Calculated properties

## H-covered Si(110), reaction SnCl4(g) + H* → SnCl3* + HCl(g) (exchange with a surface group; the two bonds swap partners) at a surface Si atom, 1.25 nm² cell
transition-state theory on HSE06-D3(BJ)//r2SCAN+rVV10 with a CCSD(T) cluster correction results
remark: not checked against measurements
log10 of the rate constant of crossing the barrier in s⁻¹ (from the adsorbed state, 800 °C): 3.1
log10 of the rate constant of crossing the barrier in s⁻¹ (from the adsorbed state, 1000 °C): 4.7